[HSE06 on r2SCAN geometries] low-density a-InGaZnO₄ (ρ = 4.75 g/cm³), In atom (neighbours O at 2.09, 2.10, 2.15, 2.19 and 2.23 Å; nearest metal Ga at 2.99 Å; 4.68 Å from the defect) at an O vacancy holding one H (charge 0; as H on metal; the missing O was bonded to 1 In, 1 Ga and 1 Zn; nearest metals Zn at 1.7 Å, Ga at 1.9 Å, In at 2.8 Å, Ga at 3.2 Å and Zn at 3.7 Å) (remark: not checked against measurements; a learned potential made the glass; it may ionize in a larger cell; this method's Ga and In couplings were 30 to 70% too small in two measured radicals; the isotropic part lacks core polarization; this form is never the stable one in HSE06): ¹¹⁵In isotropic hyperfine coupling constant = 219 MHz, smallest-magnitude eigenvalue of the In-115 hyperfine matrix = 218 MHz, principal value of A(¹¹⁵In) with the second-largest magnitude = 218 MHz, ¹¹⁵In hyperfine coupling tensor principal component (largest in magnitude) = 221 MHz
[ωB97M-V//ωB97X-D3(BJ)] unimolecular decomposition ZnFBr⁻ → F⁻ + ZnBr in vacuum (remark: not checked against measurements): dissociation energy D_0 = 2.86 eV
[B2GP-PLYP-D3(BJ)//ωB97X-D3(BJ)] gaseous GaH(NH3), name: amminehydridogallium (remark: not checked against measurements; the ion is at best metastable): vertical photodetachment energy of the anion (loosely associated fragments) = 0.22 eV
[RPBE] Ni₃Si (No. 221), point defect Oᵢ (remark: not checked against measurements): ΔEf relative to the most stable O site (Ni-rich limit set by E_f = 0 for a native defect) = 0.05 eV, ΔEf relative to the most stable O site (Si-rich limit set by E_f = 0 for a native defect) = 0.28 eV, ΔEf relative to the most stable O site (midpoint chemical potentials) = 0.01 eV
[r2SCAN-D4//ωB97X-D3(BJ)] intermediate of the gas-phase ligand exchange Al(CH3CH(CH3)O)(CH3)2 + AlH3 → AlH(CH3CH(CH3)O)(CH3) + AlH2(CH3), singlet, both breaking and forming bonds present (remark: not checked against measurements): 298 K enthalpy referenced to the isolated reactants = -117.9 kJ mol⁻¹
[r2SCAN + SOC] Sc₃RhC₄ (No. 71), structure optimized with r2SCAN, axes chosen so that c > b > a (remark: the lattice has imaginary phonons at 295 K in one or more functionals): G/A (ballistic) across (001) = 0.119 ×10¹⁵ S/m², G/A (ballistic) across (100) = 0.489 ×10¹⁵ S/m², G/A (ballistic) across (010) = 0.537 ×10¹⁵ S/m², G/A (ballistic) across (110) = 0.496 ×10¹⁵ S/m², G/A (ballistic) across (101) = 0.474 ×10¹⁵ S/m², G/A (ballistic) across (011) = 0.512 ×10¹⁵ S/m²
[rev-vdW-DF2 with HSE06 band edges] hafnon (HfSiO₄), point defect Sn_Hf, Δμi = 0 for all elements, relative to the elemental phases (remark: not checked against measurements): E_form (EF at midgap) = 6.64 eV, favoured charge state with the Fermi energy at the middle of the band gap = 0.00 e
[RPBE at r2SCAN's lattice] Si, Hᵢ–Te_Si pair, q = +1, C3v: defect bond length d_H-Si from a single-k-point calculation in the 64-site supercell = 1.548 Å
[r2SCAN] O on N's site in a stack of amorphous HfO₂ between TiN(001) electrodes, electrode site coordinated to 6 Ti, 4.2 Å in from interface 1, density per area 8.6×10¹³ cm⁻² (remark: one site in one model; only its sign was checked against measurements): shift in electron barrier height (positive if the EWF increases) = 0.00 eV
[r2SCAN+rVV10] Mn (single atom) / free-standing 1L h-BN with one V_N (remark: this method missed its lab check; the top is a crossing of two electronic states): transition-state energy relative to the isolated atom, for passage through the sheet = 0.37 eV, transition-state energy for passing through the sheet, relative to bulk Mn = 3.83 eV, saddle-point energy for permeation through the sheet, relative to an adatom on the pristine sheet = 0.54 eV
[LDA on r2SCAN+rVV10 geometries] slab model of the orthorhombic Pca21 ZrO₂ (111) surface (free-standing, 5 cation layers), polar axis ∥ c, 1×2 cell (92 Å²), OH⁻ adsorption on the (+) face and H⁺ adsorption on the (−) face, 1 each per cell (remark: not checked against measurements; sensitive to the arrangement of H): vacuum level difference between the polar faces (positive minus negative) = -0.68 eV
[PBE0-D3(BJ)//ωB97X-D3(BJ)] gas-phase dissociative ionization e⁻ + SnMeF2 → SnMeF⁺ + F + 2 e⁻ (remark: not checked against measurements): 0 K thermochemical threshold energy = 12.11 eV